DFT results

RPBE//r2SCAN+rVV10 predicts that the reaction Hf(NMe2)4 → Hf(NMe2)3* + NMe2* (dissociative adsorption) on clean (101̄0) surface of AlN (0.93 nm² cell) (remark: r2SCAN+rVV10 missed its lab check on barriers; a barrierless path may exist; a higher saddle may lie on the way; a lower path may exist; crowded by its periodic images; the saddle covers only a later part of the step; the saddle covers only part of the step) has a reverse activation barrier Ea(rev) of 0.17 eV.

r2SCAN+rVV10 gives a Si dangling bond (backed by three Si, a centre of the Pb family) near the interface of SiO₂ on biaxially strained Si₀.₇₅Ge₀.₂₅(110) (in-plane lattice constant of Si) (0.9 Å into the Si0.75Ge0.25 from interface 1, total charge 0, reaction: Si• + NH3 → Si-NH2 + H) (remark: one path at one site in one model; the bonds that change differ from those named; the released atom ends up bonded, not free; the products have a lower arrangement; not checked against measurements) a backward barrier of 0.21 eV.

r2SCAN+rVV10 predicts that the reaction Mg(C5H5)2(g) + H* → MgC5H5* + C5H6(g) (exchange with a surface group; the molecule's C atom bonds to the surface group's H atom, and the rest of the molecule stays on the surface) at a surface N adatom on Al₀.₂₅Ga₀.₇₅N(0001) 2×2 (N adatoms, H-covered) (1.04 nm² cell) (remark: not checked against measurements; a higher saddle may lie on the way; one random arrangement of the alloy; the saddle covers only a later part of the step; the saddle covers only part of the step) has an activation energy of the reverse reaction starting from the adsorbed products of 0.52 eV.

RPBE//r2SCAN+rVV10 gives the reaction AlMe2(OiPr) → AlMe(OiPr)* + Me* (dissociative adsorption) on bare Mo(110) (1.12 nm² cell) (remark: r2SCAN+rVV10 missed its lab check on barriers; a higher saddle may lie on the way; the saddle covers only a later part of the step; the saddle covers only part of the step) a reverse activation barrier Ea(rev) of 0.23 eV.

r2SCAN+rVV10 predicts that the etch step (*Si)(*SiH)2SiH + H2O(g) + H2O(g) → (*SiH)2SiH(OH) + *SiH + H2O(g) (H2O breaking the Si-Si back bond, with a second H2O as the proton's relay) on Si(110):H (1 H per top Si) (1.25 nm² cell) (remark: this method missed its lab check on barriers; a higher saddle may lie on the way; a lower path may exist; the saddle covers only a later part of the step; the saddle covers only part of the step) has a reverse barrier height measured from the adsorbed product state of 1.80 eV.

RPBE//r2SCAN+rVV10 gives the reaction O-H* + SiMe3(OMe) → O-SiMe3* + MeOH (first ligand exchange) on α-phase Al₂O₃(0001) surface after hydroxylation, with an areal density of bridging OH of 15.3 nm⁻² (1.37 nm² cell) (remark: r2SCAN+rVV10 missed its lab check on barriers) a back-reaction barrier (largest minimum-to-saddle climb) of 0.06 eV.

HSE06-D3(BJ)//r2SCAN+rVV10 predicts that the etch step (*N)3Si(NH2) + HF(g) + HF(g) → (*N)3SiF + HF(g) + NH3(g) (HF replacing NH2, with a second HF as the proton's relay) on amorphous Si3N4 with 4.3 NH2 and 4.3 NH per nm² (at a site where one Si atom starts bonded to N at 1.73, N at 1.73, N at 1.79, N at 1.79 Å, 1.16 nm² cell) (remark: r2SCAN+rVV10 missed its lab check on barriers; a higher saddle may lie on the way; its edge-sharing tetrahedra may be unusually reactive; one patch of a glass that a learned potential made; one site of one small amorphous model; the saddle covers only a later part of the step; the saddle covers only part of the step; the surface is metastable, as it has a lower form) has an Ea,rev (from the adsorbed products) of 0.97 eV.

HSE06-D3(BJ)//r2SCAN+rVV10 gives the etch step (*C)2CH2 + H(g) → (*C)CH3 + *C• (H• breaking the C-C back bond; once the site has reacted with 1 H2) on H-terminated diamond(111) with one H per top C atom (0.88 nm² cell) (remark: this method missed its lab check on barriers; its electronic state is in doubt; semilocal DFT tends to lower or remove radicals' barriers) a barrier height for the reverse reaction of 2.28 eV.